Computed values

compound & symmetry & case & functional & remark & result \\
\hline
clean (001) surface of C54-type TiSi$_{2}$ & - & reaction MoO2Cl2 → MoO2Cl* + Cl*, 1.57 nm² of surface per supercell & r2SCAN+rVV10 & not checked against measurements; other bonds change too; the slab has a lower form & reaction energy from the separated reactants to the adsorbed products -5.48 eV \\
a stack of HfO2 on GaN(0001) & - & interface 1, the Ga face, (0001), of GaN against HfO2 & TASK & one small model of the interface; the same calculation in HSE06 missed its lab check & ΔE$_{v}$ (GaN VBM − a-HfO$_{2}$ VBM) 0.92 eV; CBO, CBM of a-HfO$_{2}$ minus CBM of GaN 1.29 eV \\
the reaction HfHCl* → HfH* + Cl* on Hf/N-terminated HfN(100) & - & - & RPBE//rev-vdW-DF2 & the program warned about an electronic state & barrier height from the adsorbed reactant to the transition state 1.09 eV \\
gas-phase dissociative ionization e⁻ + Zn(nBu) → Zn + nBu⁺ (rearranged) + 2 e⁻ & - & - & CCSD(T)//ωB97X-D3(BJ) & not checked against measurements & thermochemical threshold at 0 K 7.71 eV \\
InF$_{3}$(01-12) surface & - & reaction InBr3* → In vacancy + InBr3(g) at a top In atom (originally bonded to 6 F), periodic surface cell, 1.17 nm² in area & HSE06-D3(BJ)//r2SCAN+rVV10 & not checked against measurements; a state may be metastable & energy required for desorption of the etch product 3.10 eV \\
RhSi & P213 & 0.2 at.% excess Rh & RPBE + transition-state theory with r2SCAN vibrations & the same calculation in r2SCAN missed its lab check on diffusion in compounds; a lower path may exist & diffusion activation energy Q of Rh for net transport, not tracer diffusion, at 300 °C 0.59 eV; log10 of the mass-transport (non-tracer) diffusion coefficient of Rh in cm²/s at 100 °C -17.8; log10 of the mass-transport (non-tracer) diffusion coefficient of Rh in cm²/s at 300 °C -14.7; log10 of the mass-transport (non-tracer) diffusion coefficient of Rh in cm²/s at 400 °C -13.9 \\
a single Cr adatom on bare θ-TaN(0001), ending in Ta & - & - & transition-state theory on r2SCAN+rVV10 with rev-vdW-DF2's prefactor & this method missed its lab check on barriers; the program warned about an electronic state; the slab's magnetism may be an artefact; only a scale, as the barrier is under 3 kT & rate constant k$_{hop}$(250 °C) per path, easiest direction 2.4e+11 s⁻¹; rate constant k$_{hop}$(400 °C) per path, easiest direction 3.8e+11 s⁻¹ \\
interstitial-type H defect near the boundary of non-crystalline HfO$_{2}$ on non-crystalline Al$_{2}$O$_{3}$ & - & 4.5 Å from interface 2 in a-HfO$_{2}$, bonded to 1 O for q = +1 and to 2 Hf for q = -1 & HSE06 & one site in one model; a metastable level; the H stays a proton, with its electrons on the stack's own atoms; this method missed its lab check & thermodynamic transition level ε(+1/0) relative to the valence band maximum of amorphous HfO$_{2}$ 4.79 eV; E$_{CBM}$(a-HfO$_{2}$) − ε(+1/0) 0.77 eV; thermodynamic transition level ε(+1/0) relative to the valence band maximum of amorphous Al$_{2}$O$_{3}$ 4.53 eV; E$_{CBM}$(a-Al$_{2}$O$_{3}$) − ε(+1/0) 0.91 eV \\